Simulation summary

[r²SCAN+U] SrLaFe3O7 (strontium lanthanum iron oxide) [No. 35]: cell volume per atom = 14.7 Å³/atom
[r2SCAN meta-GGA] Ru7C (ruthenium carbide) [No. 187], spin-unpolarized: cell volume per atom = 12.6 Å³/atom
[r²SCAN+U] ZnCo3Fe7GeO16 [Cm]: cell volume per atom = 10.7 Å³/atom
[r²SCAN+rVV10] Mn2GeTaSe6 [No. 6]: cell volume per atom = 22.8 Å³/atom
[r2SCAN meta-GGA] SiB2O5 [No. 19]: cell volume per atom = 9.7 Å³/atom
[r2SCAN meta-GGA] Be3Al2C3 (beryllium aluminum carbide) [No. 166]: cell volume per atom = 8.8 Å³/atom
[r2SCAN meta-GGA] TaGaC (tantalum gallium carbide) [No. 156]: cell volume per atom = 13.9 Å³/atom
[r²SCAN+rVV10] CoAu2Te5 (cobalt gold telluride) [No. 2]: cell volume per atom = 26.0 Å³/atom
[r2SCAN meta-GGA] Y2Si (yttrium silicide) [No. 129]: cell volume per atom = 25.4 Å³/atom
[r²SCAN+rVV10] SrPd2Bi intermetallic [No. 59]: cell volume per atom = 23.9 Å³/atom
[r2SCAN meta-GGA] CaMg2N2 (calcium magnesium nitride) [No. 164]: cell volume per atom = 13.1 Å³/atom
[r2SCAN meta-GGA] Mn13Pd7Zn intermetallic [No. 44]: cell volume per atom = 14.7 Å³/atom
[r2SCAN meta-GGA] wurtzite-stannite Ag2ZnSiS4: cell volume per atom = 20.8 Å³/atom
[r2SCAN meta-GGA] Li3(B2H7)(BH4)2 [P1]: cell volume per atom = 8.3 Å³/atom
[r2SCAN meta-GGA] Cs2Ag4CdFe6F26 [No. 166]: cell volume per atom = 15.4 Å³/atom
[r2SCAN meta-GGA] Ti4CoIr [I41md]: cell volume per atom = 15.4 Å³/atom
[r2SCAN meta-GGA] PtAlNbO6 (platinum aluminum niobium oxide) [No. 10]: cell volume per atom = 10.3 Å³/atom
[DFT (PBEsol)] Ti4Fe3Zn5 [P-6m2]: cell volume per atom = 13.5 Å³/atom
[r2SCAN meta-GGA] Hf2Al5Ge (hafnium aluminum germanide) [No. 115]: cell volume per atom = 16.8 Å³/atom
[r2SCAN meta-GGA] Cs2AgO(NO3) [No. 1], spin-unpolarized: cell volume per atom = 21.6 Å³/atom
[r2SCAN meta-GGA] Ca2AlVO6 (calcium aluminum vanadium oxide) [No. 4]: cell volume per atom = 10.4 Å³/atom
[r²SCAN+rVV10] YSe2F [No. 14]: cell volume per atom = 23.2 Å³/atom
[r2SCAN meta-GGA] CoRuAs4 (cobalt ruthenium arsenide) [No. 10]: cell volume per atom = 16.1 Å³/atom
[r2SCAN meta-GGA] Sc4B [R-3m]: cell volume per atom = 20.5 Å³/atom
[r2SCAN meta-GGA] ScHf2B2 (scandium hafnium boride) [No. 127]: cell volume per atom = 14.5 Å³/atom
[r2SCAN meta-GGA] ZrSnGe2 (zirconium tin germanide) [No. 194]: cell volume per atom = 23.8 Å³/atom
[r2SCAN meta-GGA] Ba3Sr2(BO3)3Cl [C2221], no spin: cell volume per atom = 16.2 Å³/atom
[r²SCAN+rVV10] Rb2Cr2Te2S [No. 10]: cell volume per atom = 29.3 Å³/atom
[HSE06 hybrid DFT] MgBe3O4 (magnesium beryllium oxide) [No. 31]: cell volume per atom = 7.9 Å³/atom
[r2SCAN meta-GGA] NaSmUO5 (sodium samarium uranium oxide) [No. 14]: cell volume per atom = 14.6 Å³/atom
[r2SCAN meta-GGA] Mo26Si [Im-3m], no spin: cell volume per atom = 15.5 Å³/atom
[r2SCAN meta-GGA] OsNbO4 [Pc]: cell volume per atom = 11.2 Å³/atom